Simulation summary

r2SCAN+rVV10 run on silanol-terminated SiO2 (α-cristobalite, (101) face) with 4.9 single ≡Si–OH sites per nm², C atom (in C7H12HfN; bonded to H, 2 C and Hf; one of 5 alike) of the adsorbed product of the step O-Hf(C5H5)(NMe2)2* + H2 → O-HfH(C5H5)(NMe2)* + HNMe2 (earlier: HfCp(NMe2)3 binds at O-H and loses NMe2 as HNMe2), surface coverage 0.61 nm⁻² (remark: the product may have lower forms) finished: bond length C-H = 1.08 Å, shortest bond length C-C = 1.41 Å, longest bond length C-C = 1.42 Å, bond length C-Hf = 2.50 Å, height above the adsorbate-free surface's top heavy atom = 3.7 Å